Calculated properties

## FePd12Cu6 in R-3
r²SCAN results
volume per atom: 13.8 Å³ per atom

## Mn₄N₃ in I4/mmm
r²SCAN results
volume per atom: 10.1 Å³ per atom

## Li₄PbCoO₆ in C2
r2SCAN+U results
volume per atom: 9.5 Å³ per atom

## BaAc₂PtO₅ in P4/mbm
r²SCAN results
volume per atom: 16.9 Å³ per atom

## ZnNiRhO₄ in Imma
r2SCAN+U results
volume per atom: 10.6 Å³ per atom

## VMo₂Pd₈ in C2/m
r²SCAN results
volume per atom: 14.8 Å³ per atom

## La₄CoAg in P2₁/m
r²SCAN results
volume per atom: 29.6 Å³ per atom

## CsLaCdS₃ in Cmcm
r2SCAN+rVV10 results
volume per atom: 30.5 Å³ per atom